Computed values

According to HSE06 ΔSCF on r²SCAN+rVV10 geometries, a surface Hf atom (bonded to 6 O, and to F of the adsorbate; 1.5 Å below the adsorbate-free surface's top heavy atom) beside reacted SF4 (split into F3S (on O) and F (on Hf)) on hydroxylated monoclinic HfO2(-111), with 2.3 terminal OH and 2.3 bridging OH per nm² (coverage 0.76 per nm²) (remark: its lab check passed, but had no case like this; its calibration, in a metal, may not carry over; other products may be lower; less sure for a transition metal in a compound) has a core-level Hf 4f7/2 binding energy (from the vacuum level of the adsorbate-free surface, calibrated to one measured line) of 21.37 eV.
According to HSE06, Mg on Al's site next to Ti on Al's site in wurtzite AlN in P63mc (charge +1, spin 1/2, about Cs symmetry, nucleus: Al with 4 N at 1.87 to 1.91 Å, 1.91 Å from the atom with the most spin) has a quadrupole coupling eQVzz/h of ²⁷Al of 5.71 MHz, a field-gradient asymmetry η of 0.23, a net spin on the atom (in its Voronoi cell) of -0.002 electrons, a net s spin on the atom (in its PAW sphere) of -0.003 electrons, a net p spin on the atom (in its PAW sphere) of -0.004 electrons and a net d spin on the atom (in its PAW sphere) of 0.004 electrons.
According to r²SCAN on r²SCAN+rVV10 geometries, a Cl atom (bonded to Si, and to Pt of the surface) of intact adsorbed SiMe3Cl on bare Pt(111) surface (coverage 0.94 per nm²) (remark: at best metastable, as a reacted form is lower) has a Bader charge of Cl (ground state) of -0.68 e, a Bader charge of Cl (with the core hole, counting its charge) of -0.06 e and an adsorbate's gain of Bader electrons with the core hole (which overstates the charge transfer) of 0.34.
At the RPBE level, phosphorus on Al sites in the RuAl(110) / Ta-terminated WC-type TaN(0001) coincidence interface (one solute atom per 1.51 nm², matched at 6:10 surface cells, rotated by 24.7°, TaN strained by 1.6% and -0.5%) (remark: not checked against measurements; an idealized interface, with no sites tried inside the TaN) shows a segregation energy from a substitutional site in bulk RuAl (negative if bound) (most stable site) of -0.62 eV.
At the ωB97X-D3(BJ) level, gaseous W(CH3CH2O)Cl4 shows a dipole moment of 4.71 D.
At the rev-vdW-DF2 level, the reaction Ir(cod)(Cp)* → Ir(Cp)* + cod* on Ir(211) precovered with 5.5 H per nm² (1.82 nm² cell, cod: 1,5-cyclooctadiene) (remark: this method missed its lab check on clean surfaces' barriers; the barrier may be far too high, as the path may not begin at the reactant's lowest pose; DFT didn't follow the whole path) shows an energy of the transition state relative to the gas-phase reactant of -0.63 eV.
At the r²SCAN+rVV10 on r²SCAN geometries level, one impact of a neutral 75 eV Ar atom on Cl-passivated 2×1 Si(100) surface with each dimer atom capped by a single Cl (incident along the normal, aimed at a point 0.1 Å from the highest atom, which is Cl, on a line that passes 0.10 Å from Cl 1.9 Å above the top and 0.67 Å from Si at the top, slab at 0 K, at the moment of the greatest force on the projectile) (remark: not checked against measurements; one trajectory, not a mean) shows a potential energy (relative to the slab at rest and the projectile far away) of 38.54 eV.
According to rev-vdW-DF2, an antiparallel bilayer of H-WTe2 on HfS2 in AbC AcA stacking (sites lettered from the bottom, anions in capitals, strained to a common lattice) (remark: not checked against measurements; rough, as the gap is nearly or fully closed; a negative gap means that bands overlap) has a calculated band gap of -0.02 eV.
According to r²SCAN on HSE06 geometries, Ir on Si's site in 4H-SiC in P63mc (4H polytype, charge -1, spin 1, on the hexagonal site of Si, about Cs symmetry, nucleus: Si with 4 C at 1.85 to 1.90 Å, 3.11 Å from the atom with the most spin, mean of 2 alike) (remark: the ground state is unsure) has a net spin on the atom (in its Voronoi cell) of 0.040 electrons.
According to r²SCAN, an In atom (bonded to 6 O; 3.74 Å from the defect) at an O vacancy holding one H (charge -1; as H on metal; the missing O was bonded to 2 In and 2 Zn; nearest metals Zn at 1.9 Å, In at 2.1 Å, In at 2.3 Å, Zn at 2.7 Å and Zn at 3.2 Å) in amorphous In-Zn mixed oxide with a molar In-to-Zn ratio of 1:2 (remark: not checked against measurements; a learned potential made the glass; it may ionize in a larger cell; metals trap two of the electrons, and in HSE06 such forms are almost never as stable as charge +1; without the cell's charged background, about 0.2 eV higher per unit of positive charge; with the core hole its sign may differ) has an initial-state In 1s binding-energy shift (relative to its element's mean in the defect-free film) of -0.28 eV and an initial-state In 1s binding-energy shift (relative to the same atom without the defect) of 0.07 eV.
At the HSE06 on r²SCAN geometries level, an O atom (bonded to 1 In and 2 Ga; 2.91 Å from the defect) (the higher in coupling of 2 such) at an O vacancy (charge +2; the missing O was bonded to 1 In and 2 Ga; nearest metals In at 1.9 Å, Ga at 2.0 Å, Ga at 2.6 Å, Ga at 2.7 Å and In at 3.3 Å) in amorphous In-Ga mixed oxide with a molar In-to-Ga ratio of 1:5 (remark: such values missed their lab check; a learned potential made the glass; includes a lasting rearrangement of the glass) shows a quadrupole coupling C_Q of ¹⁷O of 5.37 MHz.
According to GGA-PBEsol, InAs in F-43m (in uniaxial strain normal to (110), lateral lattice held) (remark: not checked against measurements) has an ideal strength in uniaxial strain (first peak of the true stress) of 11.1 GPa and an engineering tensile strain at the peak stress of 24 %.
At the optB86b-vdW on r²SCAN geometries level, Cd diffusion by exchange with a vacancy in cubic tantalum(IV) carbide in Fm-3m (on C's site, paired with a vacancy of C) (remark: the same calculation in r2SCAN missed its lab check) shows an activation energy of diffusion at a fixed vacancy concentration of 3.03 eV.
At the r²SCAN level, substitutional Si on the La site complexed with substitutional Y on the La site in hexagonal lanthanum sesquioxide in P-3m1 (charge +1, C1 but nearly Cs symmetry, local vibrational mode: the 3rd highest of 4, mainly a stretch of O-Si) (remark: its lab check passed, but had no case like this) shows an isotope shift of the harmonic wavenumber (³⁰Si in place of ²⁸Si at the defect's Si) of -4.0 cm-1.
At the HISS level, Mg replacing Hf near the interface of an amorphous HfO2 layer on amorphous InGaZn4O7 (0.7 Å into the amorphous HfO2 from interface 1, at a site bonded to 5 O, Fermi level at the VBM of amorphous InGaZn4O7, against hcp Mg and hcp Hf) (remark: one site in one model; a hybrid's energy for a metal is a doubtful reference; not checked against measurements) shows a formation energy (charge +1) of 4.36 eV, a formation energy (charge 0) of 6.05 eV and a formation energy (charge -1) of 8.53 eV.
At the LAK on r²SCAN geometries level, a Zn atom (neighbours O at 1.97, 1.99, 2.01 and 2.13 Å; nearest metal Zn at 2.85 Å; 2.23 Å from the defect) at interstitial H (charge +1; as a hydroxyl; nearest metals Zn at 2.2 Å, In at 2.6 Å, In at 2.7 Å, In at 2.7 Å and In at 2.9 Å) in amorphous In-Zn mixed oxide with a molar In-to-Zn ratio of 1:1 (remark: such values missed their lab check; a learned potential made the glass) shows a quadrupole coupling C_Q of ⁶⁷Zn of 10.7 MHz and a field-gradient asymmetry η of 0.65.
According to PBEsol ΔSCF on HSE06 geometries, an As atom (bonded to 1 Ga at 2.45 Å, 1 Al at 2.58 Å and 1 In at 2.67 Å; 1.7 Å from the defect's centre; 0.8 Å into the In0.5Ga0.5As from the interface) at an As dangling bond (backed by one Al, one Ga and one In) with added F (charge -2; 0.1 Å into the In0.5Ga0.5As from the interface) in a stack of Al2O3/As-terminated In0.5Ga0.5As(001) (remark: atoms' shifts narrowly missed their lab check; one small model of the interface; the alloy is an ordered stand-in; the passivant doesn't stay bonded at the defect; the defect has rebonded away from its first site) has a core-level As 3d binding-energy shift (relative to the same atom without the defect) of -1.40 eV, an initial-state part of the As 3d shift (relative to the same atom without the defect) of -1.11 eV and a final-state (screening) part of the As 3d shift (relative to the same atom without the defect) of -0.29 eV.
According to BEEF-vdW on rev-vdW-DF2 geometries, an ordered monolayer of the carboxylic acid C13H23F3O2 (R-COOH → RCOO* + H*, R = 12,12,12-trifluorododecyl, H* on a surface anion) on bare SnO2(110) in the rutile structure (4.66 molecules per nm², 2 per cell) (remark: not checked against measurements; sensitive to the slab's thickness; not every molecule is bonded to the surface; protons moved, so the layer isn't quite the equation's product) has a reaction energy per molecule (from the uncoated surface and the gas, negative if favourable) of -2.24 eV.
According to HSE06, the divacancy in diamond-cubic germanium (net spin 2 μB at charge -2 and 1 μB at charge -3) (remark: the spin is unsure; a lower electronic state was found; less sure for a partly filled level; such values missed their lab check) has an emission width at 0 K (electron capture at charge -2) of 0.05 eV and an emission width at 0 K (hole capture at charge -3) of 0.05 eV.
According to PBEsol ΔSCF on HSE06 geometries, a Hf atom (bonded to 5 O at 1.91 to 2.21 Å and 1 H at 2.35 Å; bonded to the added H; 2.9 Å into the amorphous Hf0.5Zr0.5O2 from the SiO2/Hf0.5Zr0.5O2 interface nearest the channel's lower face) at interstitial H (charge -1; 4.7 Å into the amorphous Hf0.5Zr0.5O2 from the SiO2/Hf0.5Zr0.5O2 interface nearest the channel's lower face) in a stack of Hf0.5Zr0.5O2/SiO2/Si(001) (remark: atoms' shifts narrowly missed their lab check; one small model of the interface; a final state kept from drawing electrons into an empty level; the frozen core made Hf's shifts 21% too large in test molecules) has a core-level Hf 4f binding-energy shift (relative to the mean line inside the amorphous Hf0.5Zr0.5O2 without the defect) of -0.07 eV, an initial-state part of the Hf 4f shift (relative to the mean line inside the amorphous Hf0.5Zr0.5O2 without the defect) of -0.15 eV and a final-state (screening) part of the Hf 4f shift (relative to the mean line inside the amorphous Hf0.5Zr0.5O2 without the defect) of 0.08 eV.
According to RPBE + transition-state theory with a kT/h prefactor, a Si dangling bond (backed by two Si and one Ge) near the interface of SiO2 on Si0.5Ge0.5(001) strained to Si (0.8 Å into the Si0.5Ge0.5 from interface 2, total charge 0, reaction: Si-H + NH3 → Si-NH2 + H2) (remark: one path at one site in one model; may include a change elsewhere in the stack; not checked against measurements) has a log10 of the zero-point-corrected forward rate per second (at 125 °C) of 3.1, a log10 of the zero-point-corrected forward rate per second (at 400 °C) of 7.3, a log10 of the zero-point-corrected reverse rate per second (at 125 °C) of 0.9 and a log10 of the zero-point-corrected reverse rate per second (at 400 °C) of 6.1.
According to LAK on r²SCAN geometries, a Zn atom (bonded to 4 O; 3.11 Å from the defect) at interstitial H (charge -1; as a hydroxyl; nearest metals Ga at 2.4 Å, In at 2.5 Å, In at 2.6 Å, Ga at 2.9 Å and In at 3.1 Å) in amorphous In-Ga-Zn oxide (In:Ga:Zn = 3:1:1) (remark: such values missed their lab check; a learned potential made the glass; it may ionize in a larger cell; metals trap two of the electrons, and in HSE06 such forms are almost never as stable as charge +1; includes a lasting rearrangement of the glass) has a quadrupole coupling C_Q of ⁶⁷Zn of 19.6 MHz.
At the r²SCAN+rVV10 level, MgO(111) pre-hydroxylated to 13.1 bridging OH per nm², with 4.4 HCl per nm² subsequently adsorbed (0.92 nm² cell) (remark: a rebuilt layer, which a real surface needn't reach; from a provisional projection) shows a mean ICOHP of the intact back bonds to Mg before the modification (surface O bonded to 1 H of the added atoms) of -1.52 eV and a mean ICOHP of the intact back bonds to Mg after the modification (surface O bonded to 1 H of the added atoms) of -0.87 eV.
According to RPBE//rev-vdW-DF2, SiH2I adsorbed on Si-terminated CoSi2(111) precovered with 0.7 iPr-dad per nm² (1.49 nm² cell, iPr-dad: 1,4-diisopropyl-1,4-diazabutadiene) (remark: the same calculation in rev-vdW-DF2 missed its lab check on clean surfaces) has a formation energy (against SiH4(g), HI(g) and H2(g)) of -1.15 eV.